First-principles data

## BiS$_6$Sb$_2$Sc in Cm
r²SCAN results
remark: doubtful: it includes the strain energy of another functional's geometry
mixing enthalpy with respect to C2/m BiSbS$_3$ and C2/m ScSbS$_3$: 10.43 meV/atom